Computed values

When the (001) surface of SnTa2O6 (C2/c) (ending in O over O and O, from the bulk band edges) is calculated with DFT-r2SCAN, the electron affinity is 4.2 eV.

When the (001) face of strontium bismuth vanadium oxide Sr2BiV3O11 (P-1) (outermost layer O, subsurface O and SrBiO, from the bulk band edges) is calculated with DFT-HSE06, the electron affinity is 3.0 eV.

We ran DFT-r2SCAN on the (001) surface of BaSr3Ti4O12 (P4/mmm) (ending in BaO over TiO2, from the bulk band edges) and found that its electron affinity is 0.8 eV.

We ran DFT-r2SCAN on the (100) face of ordered Ge0.4375Si0.5625 (Pm) (outermost layer Ge3Si, subsurface GeSi3, from the bulk band edges) and found that its electron affinity is 4.2 eV.

When the (010) face of F2FeO4PSr (P2_1/c) (outermost layer O, subsurface Sr, from the bulk band edges) is calculated with DFT-HSE06, the electron affinity is 3.4 eV.

When the (11-2) face of B2CoO6Sr2 (C2/m) (outermost layer O, subsurface O and Sr, from the bulk band edges) is calculated with r²SCAN+U, the electron affinity is 1.6 eV.

We ran DFT-HSE06 on the (10-11) face of strontium platinum oxide Sr4PtO6 (R-3c) (outermost layer Sr, subsurface O, from the bulk band edges) and found that its electron affinity is 0.7 eV.

We ran DFT-r2SCAN on the (110) face of ordered Ga0.25Al0.75P (P-43m) (outermost layer Al2P2, subsurface GaAlP2, from the bulk band edges) and found that its electron affinity is 3.9 eV.

We ran DFT-r2SCAN on the (10-1) face of calcium metatantalate (C2/m) (outermost layer O, subsurface O and TaO, from the bulk band edges) and found that its electron affinity is 2.8 eV.

When the (001) face of hocartite (Ag2FeS4Sn) (outermost layer a half layer of Ag, subsurface 2 S, pattern: 2 of 2 that end so, from the bulk band edges) is calculated with DFT-r2SCAN, the electron affinity is 4.1 eV.

We ran DFT-r2SCAN on the (010) face of strontium aluminum ruthenium oxide Sr4AlRuO8 (Cmmm) (outermost layer 2 O, subsurface 2 Sr, from the bulk band edges) and found that its electron affinity is 2.2 eV.

We ran DFT-r2SCAN on the (110) surface of Cu2CdGeS4 (I-42m) (ending in half a plane of Cu over S, from the bulk band edges) and found that its electron affinity is 4.8 eV.